With r²SCAN+rVV10, we obtain for Ba6PtS5 (C2/m) (remark: without LO-TO splitting) a highest Γ-point phonon frequency of 218 cm⁻¹. Calculations on CB electrons in cubic NiSi64 (nickel silicide) (P-43m) with HSE06 + SOC yield a Seebeck coefficient S at T = 600 K and doping concentration 1e+18 cm⁻³ of -558 uV/K, a Seebeck coefficient S at T = 600 K and doping concentration 1e+19 cm⁻³ of -362 uV/K, a Seebeck coefficient S at T = 600 K and doping concentration 1e+20 cm⁻³ of -181 uV/K and a Seebeck coefficient S at T = 600 K and doping concentration 1e+21 cm⁻³ of -75 uV/K. With r²SCAN+rVV10, we obtain for ZnS2O6·6H2O (P-1) a F_vib including zero-point energy at 50 K of 184 meV/atom, a F_vib including zero-point energy at 100 K of 183 meV/atom, a F_vib including zero-point energy at 200 K of 174 meV/atom, a F_vib including zero-point energy at 298 K of 161 meV/atom, a F_vib including zero-point energy at 600 K of 94 meV/atom and a F_vib including zero-point energy at 1000 K of -37 meV/atom. With HSE06 + SOC, we obtain for chalcopyrite GaAgTe2 an undoped electrical conductivity over relaxation time at 600 K of 8.2e-05 ×10¹⁸ per Ω m s and an undoped electrical conductivity over relaxation time at 900 K of 0.0047 ×10¹⁸ per Ω m s.